Ba2ZrFeO6 (I4/mmm), neutral N interstitial, 30-atom cell, from the pure elements | r2SCAN meta-GGA | formation energy: 3.98 eV
monoclinic sodium nickel oxide (NaNiO2) (P21/c), (010) face, 13.5-Å-thick slab | r2SCAN meta-GGA | electron affinity: 3.77 eV
(10-10)-oriented hexagonal Al3CoSc2 surface (P63/mmc), 4.5-Å-thick slab | r2SCAN meta-GGA | mean distance to the nearest neighbour: 2.679 Å | distance between the film's outermost nuclei: 3.357 Å | shortest distance between two atoms: 2.508 Å
(11-20)-oriented rhombohedral Cu2CaSi surface (R-3m), 8.1-Å-thick slab | DFT (PBEsol) | surface energy: 1.26 J/m²